formula  space group  case  functional  result
monoclinic CoNiGeSi  No. 6  (001) plane strained biaxially by +1%, remaining dimensions unchanged  DFT (PBEsol)  average DOS within approximately ±0.2 eV of the Fermi level 0.359 states/eV per atom; E<sub>strain</sub> 3.156 meV per atom; average in-plane stress (tensile positive) 4.093 GPa
tetragonal VNi<sub>3</sub>Se<sub>4</sub>  No. 111  (001) plane strained biaxially by +2%, remaining dimensions unchanged  DFT (PBEsol)  average DOS within approximately ±0.2 eV of the Fermi level 1.031 states/eV per atom; E<sub>strain</sub> 4.569 meV per atom; average in-plane stress (tensile positive) 1.850 GPa
hexagonal Hf<sub>3</sub>In  No. 194  -  MS1  average DOS within approximately ±0.2 eV of the Fermi level 0.810 states/eV per atom
orthorhombic MnFeGe  No. 59  (001) plane strained biaxially by +1.6%  SCAN+rVV10  average DOS within approximately ±0.2 eV of the Fermi level 0.446 states/eV per atom; degree of spin polarisation around E<sub>F</sub> -36.88 %; largest on-site spin moment 3.195 Bohr magnetons
γ-Cu<sub>3</sub>Sn  No. 225  under 4 GPa pressure  TM  average DOS within approximately ±0.2 eV of the Fermi level 0.204 states/eV per atom; mean Fermi speed 12.59 10⁵ m/s
hexagonal Cu<sub>3</sub>Al  No. 194  (10-10) plane strained biaxially by -2.25%, remaining dimensions unchanged  DFT (r2SCAN)  average DOS within approximately ±0.2 eV of the Fermi level 0.288 states/eV per atom; E<sub>strain</sub> 14.47 meV per atom; average in-plane stress (tensile positive) -8.749 GPa
hexagonal HfWSi  No. 189  -  r2SCAN+rVV10  average DOS within approximately ±0.2 eV of the Fermi level 0.910 states/eV per atom
tetragonal Fe<sub>7</sub>Pt  No. 139  -  DFT (r2SCAN)  average DOS within approximately ±0.2 eV of the Fermi level 0.390 states/eV per atom; degree of spin polarisation around E<sub>F</sub> -35.14 %; G<sub>Hill</sub> 79.84 GPa; isotropic Young's modulus in the Voigt–Reuss–Hill (VRH) scheme 210.7 GPa; elastic stiffness coefficient c<sub>11</sub> 313.0 GPa; elastic stiffness coefficient c<sub>12</sub> 107.9 GPa
rhombohedral La<sub>2</sub>Co<sub>2</sub>Sn  No. 166  -  rev-vdW-DF2  average DOS within approximately ±0.2 eV of the Fermi level 1.053 states/eV per atom
HfPt2Se4Te2  Cm  -2% biaxial strain in the (001) plane  DFT-LDA  average DOS within approximately ±0.2 eV of the Fermi level 0.249 states/eV per atom
monoclinic Zr<sub>4</sub>CoNiGe<sub>2</sub>Si<sub>2</sub>  No. 8  -  DFT (r2SCAN)  average DOS within approximately ±0.2 eV of the Fermi level 0.536 states/eV per atom
monoclinic ScBN<sub>2</sub>  No. 12  +2% [100] uniaxial strain, lateral dimensions fixed  rev-vdW-DF2  average DOS within approximately ±0.2 eV of the Fermi level 0.138 states/eV per atom
orthorhombic Sc<sub>2</sub>CoGa<sub>2</sub>  No. 38  -  DFT (r2SCAN)  average DOS within approximately ±0.2 eV of the Fermi level 0.644 states/eV per atom
BaCuZn2  Cmcm  -  DFT-LDA  average DOS within approximately ±0.2 eV of the Fermi level 0.498 states/eV per atom
Cd3SnS2Se2  Pmm2  -  DFT (PBEsol)  average DOS within approximately ±0.2 eV of the Fermi level 0.142 states/eV per atom
monoclinic Nb<sub>2</sub>Mo<sub>5</sub>  No. 12  -  hybrid DFT (HSE06)  average DOS within approximately ±0.2 eV of the Fermi level 0.418 states/eV per atom
rhombohedral Cu<sub>3</sub>Se<sub>2</sub>  No. 155  (0001) plane strained biaxially by +3.6%, remaining dimensions unchanged  DFT (PBEsol)  average DOS within approximately ±0.2 eV of the Fermi level 0.743 states/eV per atom; E<sub>strain</sub> 21.21 meV per atom; average in-plane stress (tensile positive) 5.386 GPa
Mg2Y3Sn  P-3m1  -  AM05  average DOS within approximately ±0.2 eV of the Fermi level 0.737 states/eV per atom
rhombohedral PdInSn  No. 160  -  DFT (r2SCAN)  average DOS within approximately ±0.2 eV of the Fermi level 0.410 states/eV per atom; mean Fermi speed 7.974 10⁵ m/s
orthorhombic Hf<sub>4</sub>InGa  No. 65  -  hybrid DFT (HSE06)  average DOS within approximately ±0.2 eV of the Fermi level 0.297 states/eV per atom
BaFeRhO6  P312  -  DFT-LDA  average DOS within approximately ±0.2 eV of the Fermi level 0.327 states/eV per atom; degree of spin polarisation around E<sub>F</sub> 29.71 %; largest on-site spin moment 1.598 Bohr magnetons
TaRu  Cmcm  -  r2SCAN+rVV10  average DOS within approximately ±0.2 eV of the Fermi level 0.601 states/eV per atom; mean Fermi speed 4.254 10⁵ m/s
orthorhombic PtCu<sub>3</sub>Al  No. 44  +3.38% shear deformation between [001] and [100]  DFT (PBEsol)  average DOS within approximately ±0.2 eV of the Fermi level 0.311 states/eV per atom; E<sub>strain</sub> 2.373 meV per atom; shear component of the stress tensor 1.792 GPa
monoclinic Zr<sub>2</sub>Ta<sub>2</sub>C<sub>3</sub>  No. 12  -  DFT (PBEsol)  average DOS within approximately ±0.2 eV of the Fermi level 0.289 states/eV per atom